Simulation summary

infinite-layer SrCuO2 (space group P4/mmm) by PET-OMAD-S (machine-learned potential) -> lowest optical phonon frequency at Γ (imaginary shown as negative) 142.3 cm^-1